- löllingite (iron diarsenide): DFT-LDA shear modulus (Hill average) 128.3 GPa, Young's modulus (Hill average) 307.0 GPa, Poisson's ratio (Hill average) 0.197, longitudinal speed of sound in a polycrystal 6.564 km/s, transverse speed of sound in a polycrystal 4.035 km/s
- orthorhombic Tl5CrF9 [No. 26]: PBE+U largest spin moment on one atom 2.060 μB
- monoclinic InGa2AlAs4 [No. 6]: GW (G₀W₀@PBE) calculated smallest direct gap 1.255 eV
- NiAs-type molybdenum mononitride [No. 194], uniaxially strained by +2.4% along [0001]: DFT (r2SCAN) density of states within about 0.2 eV of the Fermi level 0.482 states/eV per atom, mean Fermi velocity 6.915 10⁵ m/s
- wurtzite CdS [P63mc]: WC lowest optical phonon at the zone centre (negative if imaginary) 42.05 cm⁻¹
- tetragonal lead titanate [No. 99]: hybrid DFT (HSE06) calculated band gap 2.90 eV
- Si4C3Ge [Amm2], +2.4% uniaxial strain along [010]: LAK density of states within about 0.2 eV of the Fermi level 0.092 states/eV per atom
- rhombohedral AgLaNCl [No. 160], (0001) plane strained biaxially by +1%: DFT (PBEsol) volume 19.9 Å³/atom
- orthorhombic SnHfO4 [No. 65]: MACE-MPA-0 (machine-learned potential) volume 12.7 Å³/atom
- hcp lutetium, (0001) biaxial strain, ε∥ = +3%, ε⊥ = 0: DFT (PBEsol) density of states within about 0.2 eV of the Fermi level 1.637 states/eV per atom, mean Fermi velocity 3.205 10⁵ m/s, energy relative to the unstrained cell 17.82 meV/atom, mean in-plane stress, positive in tension 3.435 GPa
- orthorhombic tin telluride [No. 62]: MACE-MPA-0 (machine-learned potential) (remark: doubtful: it includes the strain energy of another functional's geometry) energy relative to the Cmcm structure -6.69 meV/atom
- trigonal Ti2MoN3 [No. 164], P = 5 GPa: DFT (PBEsol) lattice constant a 2.940 Å, lattice constant c 7.459 Å, density 6.950 g/cm³, mean distance to the nearest neighbour 2.092 Å, shortest distance from N to its first shell of neighbours 2.075 Å, longest distance from N to its first shell of neighbours 2.150 Å
- BiCuSeO [P4/nmm]: DFT (PBEsol) (remark: without LO-TO splitting) top optical phonon 416 cm-1
- monoclinic FeCoSn2 [No. 10]: DFT (PBEsol) net moment 0.36 μB/atom
- Na2TaNbO6 [R3], +1.5% biaxial strain in the (0001) plane: DFT (PBE) (remark: without LO-TO splitting) top optical phonon 753 cm-1
- orthorhombic Ta2SiGe [No. 71]: DFT (PBEsol) density of states within about 0.2 eV of the Fermi level 0.451 states/eV per atom, mean Fermi velocity 6.977 10⁵ m/s
- tetragonal VFeF6 [No. 132]: PBE+U net moment 0.38 μB/atom
- trigonal CdHg4S5 [No. 156]: Stillinger-Weber (force field) bulk modulus 67 GPa
- tetragonal Na2LaNdO4 [No. 119], +3% axial strain along [110] at fixed cross-section: DFT (PBEsol) net moment 0.38 μB/atom
- monoclinic In5AlP6 [No. 8], uniaxially strained by +1.5% along [001]: RPBE calculated smallest direct gap 1.012 eV
- Mn3CoN [R3m]: DFT (PBE) energy of formation 0.23 eV/atom
- inverse spinel magnesium gallate [No. 74]: HSE06@PBE calculated band gap 4.07 eV
- orthorhombic WMo3S8 [No. 44], (010) plane strained biaxially by +1.5%: GFN1-xTB (tight binding) mean electron mass 0.77 m_e
- monoclinic InPS2Te2 [No. 5], (001) plane strained biaxially by -3%: PBE+D3(BJ) volume 28.3 Å³/atom
- hexagonal Sr6GaP5 [No. 193]: optB88-vdW mean electron mass 0.41 m_e
- wurtzite cadmium oxide [No. 186], (11-20) plane strained biaxially by +2%: DFT (PBEsol) energy relative to the unstrained cell 3.068 meV/atom, mean in-plane stress, positive in tension 1.700 GPa
- triclinic YScIn2N4 [No. 2]: DFT (PBE) volume 13.1 Å³/atom
- TiCr2NbO8 [Cmmm]: DFT-LDA calculated band gap 0.00 eV
- trigonal Pb3HfZrTiO9 [No. 156]: MACE-MPA-0 (machine-learned potential) energy of formation -2.59 eV/atom
- rock-salt HfN [Fm-3m]: optB88-vdW (remark: without LO-TO splitting) top optical phonon 482 cm-1
- rocksalt gallium antimonide: DFT (PBE) (remark: doubtful: it includes the strain energy of another functional's geometry) energy relative to the R-3m structure -117.0 meV/atom
- trigonal MgZnO2 [No. 156]: HSEsol calculated band gap 3.43 eV; vs observed: Mg0.5Zn0.5O (alloy): band gap = 4.5 eV (film)